| formula | space group | system | theory | remark | result |
|---|---|---|---|---|---|
| Ru | P6₃/mmc | pure shear stress on the (10-10) plane in the [0001] direction | r2SCAN | - | minimum eigenvalue of the acoustic tensor at 12.2% shear strain 35.8 GPa |
| Al | Fm-3m | under a constant hydrostatic tension of 2 GPa, in tension along [100], other stresses relaxed, stress and strain counted from the hydrostatic state | r2SCAN | - | effective elastic modulus of the slowest sound wave at tensile strain ε = 15% 11.8 GPa; effective elastic modulus of the slowest sound wave at tensile strain ε = 17.5% 6.7 GPa |
| Mo | Im-3m | in biaxial tension in (100), equal strains in the plane, free along its normal | r2SCAN | - | effective elastic constant of the slowest sound wave at a biaxial strain of 8% 6.9 GPa |
| WSi₂ | I4/mmm | C11b, [100](013) shear, all other σ_ij = 0 | r2SCAN | - | minimum eigenvalue of the acoustic tensor at 17.5% shear strain 50.9 GPa |
| Si | Fd-3m | in shear on (111) along [-1-12], other stresses relaxed | r2SCAN | past the first instability in r2SCAN | minimum eigenvalue of the acoustic tensor at 24.5% shear strain -4.6 GPa |
| LiNbO₃ | R3c | LiNbO₃-type, uniaxial tension along [10-11], other stress components relaxed | r2SCAN | - | effective elastic modulus of the slowest sound wave at tensile strain ε = 8.1% 11.5 GPa; effective elastic modulus of the slowest sound wave at tensile strain ε = 8.8% 7.0 GPa |
| InP | F-43m | uniaxial tension along [111] superimposed on a constant hydrostatic pressure of 4 GPa, other stress components relaxed, stress and strain relative to the hydrostatic state | r2SCAN | past the first instability in r2SCAN | effective elastic modulus of the slowest sound wave at tensile strain ε = 17.5% 10.7 GPa |
| Ge | Fd-3m | pure shear stress on the (111) plane in the [11-2] direction | r2SCAN | - | minimum eigenvalue of the acoustic tensor at 24.5% shear strain 4.8 GPa |
| Nb | Im-3m | pure shear stress on the (123) plane in the [-1-11] direction | r2SCAN | the structure may change to another form before the highest stress | minimum eigenvalue of the acoustic tensor at 21% shear strain 0.4 GPa |